DFT results

compound  space group  theory  remark  heat of formation [eV atom⁻¹]  expt.
Sn2PbSi5  Pm  optB86b-vdW  doubtful: it includes the strain energy of another functional's geometry  0.22  -
Ba6IrMn5O18  P3m1  PBE+U  -  -2.40  -
K14Fe2O9  P1  PBE+U  -  -1.31  -
InGaSb2  P3m1  DFT (PBE)  -  -0.11  -
ScGaSb2  P3m1  SCAN  -  -0.26  -
Li2SbNbO6  Amm2  DFT (PBE)  -  -1.95  -
SiZrO4  Pmmn  r2SCAN meta-GGA  doubtful: it includes the strain energy of another functional's geometry  -2.84  SiZrO4 (phase not stated): formation enthalpy -2033.4 kJ/mol, or -3.5125 eV/atom (298 K)
ordered Hf0.25Ti0.75O2  P2  MACE-MPA-0 (machine-learned potential)  -  -3.30  -